Computed values

DFT-r2SCAN gives a lead dopant on a molybdenum site (PbMo) in beta-molybdenum digermanide (6.25% Pb) a cell parameter a of 3.354 Å, a c-axis lattice parameter of 8.275 Å, an average distance from the dopant site to its 10 nearest neighbors of 2.902 Å and a relative variation of the volume per atom of 3.143 %.
r2SCAN+SOC predicts that YPd2Ge2 (I4/mmm, #139) has a calculated energy band gap of 0.00 eV.